Calculated properties

HSE06 hybrid DFT run on ordered Ga0.75Al0.25N(11-1) surface (Cm), Ga2N2 termination above GaAlN2, from the bulk band edges finished: CBM depth below vacuum = 2.70 eV
r2SCAN meta-GGA run on ordered Sr1.5Ca0.5Ge(010) surface (Ibam), Sr termination above Ge, from the bulk band edges finished: CBM depth below vacuum = 1.68 eV